With PET-OMat-S (machine-learned potential), we obtain for Ga2ZnZr (P4/mmm) an elastic stiffness constant C44 of 51.77 GPa, a VRH Poisson's ratio of 0.263, a speed of sound (longitudinal, polycrystalline) of 4.856 km/s, a transverse sound velocity v_t of the polycrystalline aggregate of 2.754 km/s and an elastic Debye temperature θ_D of 354.9 K.

Calculations on Sc3RhS6 (R-3) with PET-OMat-S (machine-learned potential) yield an elastic stiffness constant C44 of 55.97 GPa, a largest normal-mode wavenumber at the simulation cell's Brillouin-zone center of 348.3 1/cm, a VRH Poisson's ratio of 0.228, a speed of sound (longitudinal, polycrystalline) of 6.014 km/s, a transverse sound velocity v_t of the polycrystalline aggregate of 3.571 km/s and an elastic Debye temperature θ_D of 434.0 K.